First-principles data

[WC] delta-Pd2Al3 in P-3m1, +2% uniaxial strain along [1-100]: density of states within about 0.2 eV of the Fermi energy = 0.237 states/eV per atom